{"compound": "hydroxylated α-cristobalite SiO2(101) (single silanols, 4.9 OH/nm²)", "system": "reaction O-Al(iBu)2* + NH3 → O-Al(iBu)(NH2)* + isobutane (co-reactant's ligand exchange; following O-H* + Al(iBu)3 → O-Al(iBu)2* + isobutane; the grafted Al is bonded to one O and one OH of the surface), 1.63 nm² cell", "method": "rev-vdW-DF2//r2SCAN+rVV10", "remark": "not checked against measurements; includes a rearrangement of the surface", "adsorption energy before reaction (negative if bound) [eV]": -1.08}
{"compound": "NH2/NH-terminated β-Si3N4(0001) (6.0 NH2/nm², 6.0 NH/nm²)", "system": "etch step (*N)2Si(OH)2 + HF(g) → (*N)SiF(OH)2 + *NH (HF breaking the Si-N back bond; once the site has reacted with 1 H2O; the site also has a dative bond to *NH2), 1.50 nm² cell", "method": "HSE06-D3(BJ)//r2SCAN+rVV10 with a ωB97M-V cluster correction", "remark": "not checked against measurements", "adsorption energy before reaction (negative if bound) [eV]": -0.76}